Within LAK on r2SCAN geometries, an O atom (bonded to 2 In and 1 Zn; 3.00 Å from the defect) at an O vacancy (charge 0; the missing O was bonded to 1 In and 2 Zn; nearest metals In at 1.8 Å, Zn at 1.8 Å, Zn at 2.2 Å, Zn at 2.8 Å and In at 3.4 Å) in amorphous 1:1:2 indium-gallium-zinc oxide (remark: such values missed their lab check; a learned potential made the glass) is found to have a ¹⁷O NMR quadrupolar coupling parameter C_Q of 5.29 MHz.
the F-loss channel forming LaF⁻ in DEA to gaseous LaF2 was studied in r2SCAN-D4//ωB97X-D3(BJ) (remark: not checked against measurements), where its 0 K thermochemical limit for the reaction equals 5.92 eV.
the first intermediate in the aqueous cleavage of the Zr-N bond of ZrF3-NHZr(OH)3 (a cluster model of the oxidised surface of a nitride of Zr) by HF2⁻ (3 further explicit waters, etchant at 1 mol/L, a path on which the metal first binds the new group; at this point: with the bond whole and a new group other than water on the metal) was studied in B3LYP-D4/C-PCM, where its Zr–N(leaving group) distance equals 2.329 angstrom, its Zr-O bond length (entering group) equals 2.089 angstrom and its ∠(new ligand–central atom–leaving group) equals 91 deg.
a free-standing (111) film of 8 cation layers cut from polar orthorhombic (Pca21) Hf0.5Zr0.5O2 (polar axis c, Hf and Zr in alternate planes, with 1 × (OH⁻ added on the positive face and H⁺ added on the negative face) per 45 Å² cell) was studied in r2SCAN+rVV10 (remark: not checked against measurements), where its avg. O bond length (O CN = 2, negative polar face) equals 2.00 angstrom, its mean Bader charge qB of oxygen with 2 cation neighbours at the negatively polarised face equals -1.27 e, its avg. O bond length (O CN = 3, negative polar face) equals 2.15 angstrom, its mean Bader charge qB of oxygen with 3 cation neighbours at the negatively polarised face equals -1.34 e, its avg. O bond length (O CN = 4, negative polar face) equals 2.18 angstrom and its mean Bader charge qB of oxygen with 4 cation neighbours at the negatively polarised face equals -1.33 e.
the gas-phase dissociative ionization e⁻ + Et2O → CH3CH2OCH2CH2⁺ (rearranged) + H + 2 e⁻ (parent molecule: diethyl ether) was studied in r2SCAN-D4//ωB97X-D3(BJ), where its 0 K thermochemical limit for the reaction equals 10.00 eV.
water-induced Sc–O bond scission in aqueous Sc(OH)F(H2O)-OSc(OH)2(H2O) (a molecular model of Sc2O3) (+3 explicit H2O, pure H2O, hydrolysis) was studied in ωB97M-V/C-PCM//B3LYP-D4 (remark: this method missed its lab check; the change with temperature is unreliable; the metal has fewer neighbors than in many solids, so may react far more easily than its film; the metal may hold too few waters; ωB97M-V's barriers on metals are below measured ones; forms with a further bridge, which can be much lower, were left out), where its log10 of the Eyring rate constant per bond (s⁻¹) in pure water at 80 °C equals 4.6 and its log10 of the Eyring rate constant per bond (s⁻¹) in pure water at 160 °C equals 6.1.
Pca21-phase Hf0.5Zr0.5O2 doped with 12.5% Al and 6.25% Si (cation-site basis) and containing 3.12% compensating O vacancies (O-site basis) (stress-free, one Hf13Zr13Al4Si2O62 SQS, monodomain, 1 = long axis, 3 = polarization direction with fluorite as the nonpolar reference) was studied in HSE06 (remark: not checked against measurements; the polar phase is strongly distorted; functionals disagree widely), where its piezoelectric stress coefficient e33 equals -1.18 C/m².
the dissociation of CFClBrI into CClBrI and F in the gas phase was studied in r2SCAN-D4//ωB97X-D3(BJ) (remark: not checked against measurements), where its bond dissociation energy at 0 K equals 4.26 eV.
The initial uptake of dimethylbis(methylcyclopentadienyl)hafnium after the inhibitor aniline (100 Pa; a full layer wherever it stays) on W(110) (clean) vs. a-SiO2 (4.1 OH nm⁻²) (gas-phase precursor at a pressure of 10 Pa) was studied in transition-state theory on optB88-vdW//r2SCAN+rVV10 (no better than guessing on published processes) (remark: r2SCAN+rVV10 missed its lab check on sticking probabilities; first steps on ideal surfaces, not a film's selectivity; one patch of a glass that a learned potential made; the slab has a lower form; this approach missed its lab check on selectivity; uptake on W(110) is rough), where its lg of the substrate-to-substrate uptake rate ratio, W(110) divided by SiO2, T = 150 °C equals -3.2, its lg of the substrate-to-substrate uptake rate ratio, W(110) divided by SiO2, T = 250 °C equals -3.9 and its lg of the substrate-to-substrate uptake rate ratio, W(110) divided by SiO2, T = 350 °C equals -4.0.
Within r2SCAN, a Ga atom (bonded to 5 O; 2.49 Å from the defect) at interstitial H (charge +1; as a hydroxyl; nearest metals Ga at 2.4 Å, Ga at 2.5 Å, Ga at 2.6 Å, Ga at 2.7 Å and Ga at 3.2 Å) in Ga2O3 in the amorphous state (remark: such values missed their lab check; a learned potential made the glass; the sign means little, as η is near 1) is found to have a ⁷¹Ga C_Q of -16.2 MHz and an EFG asymmetry parameter η of 0.99.
the nickel (111) surface with adsorbed N(CH3)3 (lateral cell area: 0.85 nm²) was studied in rev-vdW-DF2, where its electron work function at a surface coverage of 1.2 nm⁻² equals 4.01 eV, its q_Bader per adsorbate (average, 1.2 nm⁻²) equals 0.09 e, its electron work function at a surface coverage of 2.4 nm⁻² equals 3.29 eV and its q_Bader per adsorbate (average, 2.4 nm⁻²) equals 0.03 e.
the reaction IrFCl(g) + e⁻ → IrF(g) + Cl⁻(g) was studied in B2GP-PLYP-D3(BJ)//ωB97X-D3(BJ) (remark: not checked against measurements; includes a large, rough spin-orbit shift), where its 0 K thermochemical limit for the reaction equals 0.55 eV.
a Ge dangling bond (backed by three Ge) with added H near the interface of nitrided GeO2 on Ge(001) (distance from interface 1 into the Ge: 0.9 Å) was studied in r2SCAN (remark: one site in one model; a lower structure may be missing; not checked against measurements), where its passivation energy E_pass vs. molecular H2 (EF = Ev + Eg/2 of Ge, exothermic if negative) equals -0.40 eV.
Within HSE06, one F atom replacing one O atom in amorphous In-Ga-Zn oxide (In:Ga:Zn atomic ratio 1:1:4) (EF = EC, relative to ½F2 and ½O2, O site with Zn neighbors at 1.99, 2.03, 2.04 and 2.09 Å in the pristine host) (remark: a learned potential made the glass; not checked against measurements; one site in one model) is found to have an E^f (q = +1) of -0.85 eV and an E^f (q = -1) of 0.57 eV.
an O vacancy in amorphous Ga-Zn oxide (Ga:Zn = 1:2) (Fermi level at the conduction band minimum, against ½O2) was studied in r2SCAN (remark: a learned potential made the glass; not checked against measurements), where its inter-sample standard deviation of the lowest formation energy plus the long-range migration barrier, charge state +2 equals 0.16 eV.
Within PBEsol + defect scattering theory, an interstitial O atom (O_i) in Cu3Al in Pmmn (a < b setting) (remark: not checked against measurements) is found to have a Tr(Δρ0)/(3c) (c → 0) of 11.1 μΩ cm per at.%.
Within RPBE//r2SCAN+rVV10, initially clean monoclinic HfO2(-111) with 6.9 O per nm² each replaced by 2 F (A = 1.31 nm² per surface cell) is found to have a shift of the vacuum level from the unmodified surface, relative to the potential deep in the slab of 2.50 eV.
A Zn atom (bonded to 4 O; to 5 O without the defect; 2.45 Å from the defect) at an O vacancy (charge +2; the missing O was bonded to 1 In, 1 Ga and 2 Zn; nearest metals In at 2.3 Å, Zn at 2.4 Å, Zn at 2.5 Å, Ga at 2.8 Å and Zn at 3.4 Å) in underdense amorphous InGaZnO4 of density 5.24 g/cm³ was studied in HSE06 on r2SCAN geometries (remark: such values missed their lab check; a learned potential made the glass), where its ⁶⁷Zn NMR quadrupolar coupling parameter C_Q equals -23.9 MHz.
A Fe dopant on an Al site (Fe_Al) in α-Al2O3 (spin magnetic moments of 3 and 2 μB in charge states +2 and +1, respectively) was studied in HISS (remark: such values missed their lab check), where its vertical emission energy for radiative capture of an electron by the defect in charge state +2 equals 7.87 eV and its E_abs for hole photoemission to the valence band from q = +2 (vertical) equals 1.58 eV.
ZB AlN containing 25% zinc and 25% hafnium (cation basis) (0 GPa, Al24Zn12Hf12N48 quasirandom supercell, single configuration) was studied in r2SCAN (remark: not checked against measurements), where its relative energy (wurtzite phase = 0) equals 51.3 meV per formula unit.
Within rev-vdW-DF2, the reaction AlH(MeCp)* → Al(MeCp)* + H* on Al/Sc-terminated Al3Sc(111) (remark: this method missed its lab check) is found to have an energy barrier for the surface reaction from the adsorbed initial state of 0.22 eV.
one H atom on free-standing monolayer h-BN with a divacancy (where it lands) was studied in HSE06-D3(BJ) on r2SCAN+rVV10 geometries, where its total magnetization equals 1 μ_B and its calculated Eg at Γ (70-atom periodic sheet) equals 2.48 eV.
self-trapped holes (a peroxide at charge +2) in amorphous Ga-Zn oxide (Ga:Zn = 2:1) (on atoms within a few Å of an O site at the top of the valence band, originally bonded to Ga at 1.82 Å, Zn at 1.90 Å, Zn at 1.93 Å) was studied in r2SCAN (remark: a learned potential made the glass; not checked against measurements, and a related check on crystals missed; one site in one model; the holes would rather be in the valence band), where its (2+/0) transition level below the conduction band equals 2.29 eV and its (2+/0) transition level above the valence band equals -0.20 eV.
Within HSE06, a Se dopant on an O site (Se_O) in α-quartz SiO2 in P3_221 (total magnetic moment 1 μB for q = -1 and 0 μB for q = -2, metastable configuration at q = -2) (remark: one charge is never the lowest (negative U); it has rearranged away from the named sites; one vibration describes it poorly; such barriers missed their lab check, and real ones can be far lower) is found to have an Eb,n (classical, CC diagram, q = -1 before capture) of 0.92 eV and a Marcus barrier height for electron trapping at the defect with charge -1 of 0.45 eV.